Calculated properties

Compound & Symmetry & Case & Functional & Remark & Result \\
\hline
orthorhombic Al6Mn & - & - & DFT-LDA & - & electronic density of states near the Fermi level (within about 0.4 eV) 0.338 states/eV per atom \\
Co3Sc2Si & P63/mmc & - & WC & - & electronic density of states near the Fermi level (within about 0.4 eV) 0.973 states/eV per atom \\
V2Ta2NiCo6 & P3m1 & -4.5% (0001) biaxial strain, out-of-plane dimension fixed & rMS-RPBEl & - & electronic density of states near the Fermi level (within about 0.4 eV) 0.734 states/eV per atom \\
FeCo4Cu8 & C2/m & at 8 GPa & DFT (PBEsol) & doubtful: the average over energy may be far from the value at the Fermi level itself, and can even change the other way & electronic density of states near the Fermi level (within about 0.4 eV) 0.842 states/eV per atom \\
SnSi2 & Pmna & +1% uniaxial strain parallel to [010] & DFT (PBEsol) & - & electronic density of states near the Fermi level (within about 0.4 eV) 0.156 states/eV per atom; strain-induced change in total energy 0.662 meV/atom; σ (uniaxial, tension positive) 0.789 GPa \\
C26H12Br4GaS14 & P21/m & - & r2SCAN meta-GGA & - & electronic density of states near the Fermi level (within about 0.4 eV) 0.054 states/eV per atom \\
PtCr2WC & P4/mmm & biaxially strained by +1% in the (001) plane & AM05 & - & electronic density of states near the Fermi level (within about 0.4 eV) 0.969 states/eV per atom; maximum local spin moment 1.236 Bohr magnetons \\
VGeO4 & Pmmm & - & SOGGA11 & - & electronic density of states near the Fermi level (within about 0.4 eV) 0.395 states/eV per atom; spin polarization around the Fermi energy 66.54 %; maximum local spin moment 0.981 Bohr magnetons \\
InCoHf2 & P4/mmm & AFM stacking of FM (110) layers & PBEsol+SOC & - & electronic density of states near the Fermi level (within about 0.4 eV) 0.979 states/eV per atom; maximum local spin moment 0.549 Bohr magnetons; maximum absolute local orbital moment 0.057 Bohr magnetons; energy relative to the ferromagnetically initialized state -1.63 meV per Co atom \\
SnHf3Se3Te5 & P3m1 & at p = 3 GPa & rev-vdW-DF2 & - & electronic density of states near the Fermi level (within about 0.4 eV) 0.319 states/eV per atom \\
ordered Nb3Mo0.25W0.75 & I4/mmm & biaxially strained by -0.5% in the (001) plane & DFT (PBEsol) & - & electronic density of states near the Fermi level (within about 0.4 eV) 1.074 states/eV per atom; strain-induced change in total energy 1.099 meV/atom; mean biaxial stress (tension positive) -1.586 GPa \\
Al4Fe2Mn & R-3m & at p = 15 GPa & DFT (PBEsol) & doubtful & electronic density of states near the Fermi level (within about 0.4 eV) 0.436 states/eV per atom; maximum local spin moment 2.646 Bohr magnetons \\
silver oxide (Ag2O) & Pnma & - & BEEF-vdW & - & electronic density of states near the Fermi level (within about 0.4 eV) 0.238 states/eV per atom \\
gallium (Ga) & R-3m & - & SCAN & - & electronic density of states near the Fermi level (within about 0.4 eV) 0.249 states/eV per atom \\
AgInS2 & Pmn21 & - & DFT (PBEsol) & - & electronic density of states near the Fermi level (within about 0.4 eV) 0.081 states/eV per atom \\
MoNb2Se8 & C2/m & - & r2SCAN meta-GGA & - & electronic density of states near the Fermi level (within about 0.4 eV) 0.537 states/eV per atom \\
Zn9Se8 & Fm-3m & using the Co9Se8 cell parameters & r2SCAN meta-GGA & - & electronic density of states near the Fermi level (within about 0.4 eV) 0.151 states/eV per atom \\
SnTiAgS4 & Imma & +2% uniaxial strain parallel to [001] & r2SCAN meta-GGA & - & electronic density of states near the Fermi level (within about 0.4 eV) 0.304 states/eV per atom; strain-induced change in total energy 1.400 meV/atom; σ (uniaxial, tension positive) 1.095 GPa \\
V2Zr2S5Se3 & Pm & - & r2SCAN+D3(BJ) & - & electronic density of states near the Fermi level (within about 0.4 eV) 0.410 states/eV per atom; spin polarization around the Fermi energy 77.89 %; maximum local spin moment 1.314 Bohr magnetons \\
Ga2AlN2Sb & P63mc & at 1 GPa & HSE06+D3(BJ) & doubtful & electronic density of states near the Fermi level (within about 0.4 eV) 0.135 states/eV per atom \\
ZnPt6Co4Fe & Pmm2 & - & HSE06 hybrid DFT & doubtful: the cell isn't fully relaxed & electronic density of states near the Fermi level (within about 0.4 eV) 0.252 states/eV per atom; spin polarization around the Fermi energy -22.78 %; maximum local spin moment 3.681 Bohr magnetons \\
Pd6AuCu2Sn3 & Pmmm & -2.25% biaxial strain in the (010) plane & optB88-vdW & - & electronic density of states near the Fermi level (within about 0.4 eV) 0.455 states/eV per atom \\
Au5Fe3 & P2/m & - & DFT (PBEsol) & not the ground state & electronic density of states near the Fermi level (within about 0.4 eV) 1.135 states/eV per atom; maximum local spin moment 3.029 Bohr magnetons \\
MoRbTeO6 & P-31m & - & r2SCAN meta-GGA & - & electronic density of states near the Fermi level (within about 0.4 eV) 0.220 states/eV per atom; spin polarization around the Fermi energy 51.09 %; maximum local spin moment 0.618 Bohr magnetons; relative energy vs. P312 ordering 37.24 meV/atom \\